* gaseous FeCl2(CO)4, name: tetracarbonyldichloroiron: ωB97M-V//ωB97X-D3(BJ) energy of the relaxed cation relative to the cation at the neutral geometry -0.27 eV, anion energy change on optimisation from the neutral molecule's geometry -0.75 eV
* gaseous Co(EtCp)2, name: bis(ethylcyclopentadienyl)cobalt: ωB97M-V//ωB97X-D3(BJ) energy of the relaxed cation relative to the cation at the neutral geometry -0.32 eV, anion energy change on optimisation from the neutral molecule's geometry -0.43 eV
* gaseous Mo(CO)4(PH3), name: tetracarbonyl(phosphine)molybdenum: ωB97M-V//ωB97X-D3(BJ) energy of the relaxed cation relative to the cation at the neutral geometry -0.33 eV, anion energy change on optimisation from the neutral molecule's geometry -0.13 eV
* gaseous WCl3, name: tungsten trichloride: ωB97M-V//ωB97X-D3(BJ) (remark: a ground state's spin is unsure) energy of the relaxed cation relative to the cation at the neutral geometry -0.29 eV
* gaseous N(OH), name: hydroxonitrogen: ωB97M-V//ωB97X-D3(BJ) energy of the relaxed cation relative to the cation at the neutral geometry -0.68 eV
* gaseous GeMe3(NCO), name: (isocyanato)trimethylgermane: ωB97M-V//ωB97X-D3(BJ) energy of the relaxed cation relative to the cation at the neutral geometry -0.49 eV
* gaseous iPrCpH, name: 1-isopropylcyclopentadiene: ωB97M-V//ωB97X-D3(BJ) energy of the relaxed cation relative to the cation at the neutral geometry -0.22 eV
* gaseous SH(NEt2), name: (diethylamido)hydridosulfur: ωB97M-V//ωB97X-D3(BJ) energy of the relaxed cation relative to the cation at the neutral geometry -1.35 eV
* gaseous IrClBr2, name: dibromochloroiridium: ωB97M-V//ωB97X-D3(BJ) (remark: a ground state's spin is unsure) energy of the relaxed cation relative to the cation at the neutral geometry -0.10 eV, anion energy change on optimisation from the neutral molecule's geometry -0.29 eV
* gaseous MnI(CO)3, name: tricarbonyliodomanganese: ωB97M-V//ωB97X-D3(BJ) (remark: a ground state's spin is unsure) energy of the relaxed cation relative to the cation at the neutral geometry -2.15 eV, anion energy change on optimisation from the neutral molecule's geometry -0.27 eV
* gaseous BHF2, name: difluoroborane: ωB97M-V//ωB97X-D3(BJ) (remark: DFT may falsely share the charge between the ion's pieces) change in the cation's energy on relaxing from the neutral's geometry (the cation is much stretched) -1.12 eV
* gaseous Hf(MeCp)(NMe2)2, name: bis(dimethylamido)(methylcyclopentadienyl)hafnium: ωB97M-V//ωB97X-D3(BJ) energy of the relaxed cation relative to the cation at the neutral geometry -0.27 eV
* gaseous GaCl2(OCH2CF3), name: dichloro(2,2,2-trifluoroethoxo)gallium: ωB97M-V//ωB97X-D3(BJ) energy of the relaxed cation relative to the cation at the neutral geometry -0.84 eV
* gaseous HfCp(OH)3, name: (cyclopentadienyl)trihydroxohafnium: ωB97M-V//ωB97X-D3(BJ) energy of the relaxed cation relative to the cation at the neutral geometry -0.77 eV
* gaseous Ga(CH2Ph)Cl2, name: (benzyl)dichlorogallium: ωB97M-V//ωB97X-D3(BJ) energy of the relaxed cation relative to the cation at the neutral geometry -0.36 eV
* gaseous NBr, name: nitrogen monobromide: ωB97M-V//ωB97X-D3(BJ) (remark: spin-contaminated) energy of the relaxed cation relative to the cation at the neutral geometry -0.26 eV
* gaseous AsH2(OH), name: hydroxyarsine: ωB97M-V//ωB97X-D3(BJ) energy of the relaxed cation relative to the cation at the neutral geometry -1.02 eV
* gaseous FeCp(NH2), name: amido(cyclopentadienyl)iron: ωB97M-V//ωB97X-D3(BJ) (remark: a structure keeps a stray imaginary mode; spin-contaminated) energy of the relaxed cation relative to the cation at the neutral geometry -0.19 eV
* gaseous SiEt2Cl2, name: dichlorodiethylsilane: ωB97M-V//ωB97X-D3(BJ) energy of the relaxed cation relative to the cation at the neutral geometry -0.66 eV
* gaseous Zr(NEtMe)4, name: tetrakis(ethylmethylamido)zirconium (TEMAZ): ωB97M-V//ωB97X-D3(BJ) energy of the relaxed cation relative to the cation at the neutral geometry -0.71 eV
* gaseous BH2(PH3), name: dihydrido(phosphine)boron: ωB97M-V//ωB97X-D3(BJ) energy of the relaxed cation relative to the cation at the neutral geometry -0.27 eV
* gaseous In(vinyl), name: vinylindium: ωB97M-V//ωB97X-D3(BJ) energy of the relaxed cation relative to the cation at the neutral geometry -0.19 eV, anion energy change on optimisation from the neutral molecule's geometry -0.08 eV
* gaseous YCl, name: yttrium monochloride: ωB97M-V//ωB97X-D3(BJ) energy of the relaxed cation relative to the cation at the neutral geometry -0.04 eV, anion energy change on optimisation from the neutral molecule's geometry -0.13 eV
* gaseous PH2Br, name: bromophosphine: ωB97M-V//ωB97X-D3(BJ) energy of the relaxed cation relative to the cation at the neutral geometry -0.42 eV
* gaseous BCl2(NHMe), name: dichloro(methylamino)borane: ωB97M-V//ωB97X-D3(BJ) energy of the relaxed cation relative to the cation at the neutral geometry -0.38 eV
* gaseous AlCl(NEt2), name: chloro(diethylamido)aluminium: ωB97M-V//ωB97X-D3(BJ) energy of the relaxed cation relative to the cation at the neutral geometry -1.36 eV, anion energy change on optimisation from the neutral molecule's geometry -0.60 eV
* gaseous TiCl(OMe)3, name: chlorotrimethoxotitanium: ωB97M-V//ωB97X-D3(BJ) energy of the relaxed cation relative to the cation at the neutral geometry -0.90 eV
* gaseous Hf(NMe2)2(OiPr), name: bis(dimethylamido)(isopropoxo)hafnium: ωB97M-V//ωB97X-D3(BJ) energy of the relaxed cation relative to the cation at the neutral geometry -0.27 eV, anion energy change on optimisation from the neutral molecule's geometry -0.06 eV
* gaseous VO(NH2), name: amidooxovanadium: ωB97M-V//ωB97X-D3(BJ) (remark: spin-contaminated) energy of the relaxed cation relative to the cation at the neutral geometry -0.59 eV
* gaseous SeO2Cl2, name: dichlorodioxoselenium: ωB97M-V//ωB97X-D3(BJ) energy of the relaxed cation relative to the cation at the neutral geometry -0.64 eV, anion energy change on optimisation from the neutral molecule's geometry -1.53 eV
* gaseous SiEt(NMe2), name: (dimethylamido)(ethyl)silicon: ωB97M-V//ωB97X-D3(BJ) energy of the relaxed cation relative to the cation at the neutral geometry -0.40 eV
* gaseous YHEt2, name: diethylhydridoyttrium: ωB97M-V//ωB97X-D3(BJ) energy of the optimised, rearranged cation relative to the vertically ionised molecule -0.89 eV